DFT results

With HSE03, we obtain for the (010) surface of Hg2ZnSeTe2 in Cm (8.8 Å film) an electron affinity of 4.1 eV.

Calculations on an isolated sheet of HSe₂Y with GGA-PBEsol yield an electron affinity of 4.3 eV.